Calculated properties

Co5 Cu1 Hf6 in Immm by r²SCAN -> formation enthalpy -0.35 eV atom⁻¹
Mg1 Pa2 S5 in Pbam by r²SCAN shifted to the HSE06 gap -> n (E ∥ a, λ = 589 nm) 3.47, nb(589 nm) 3.51, refractive index for 589 nm light polarised parallel to the c-axis 2.92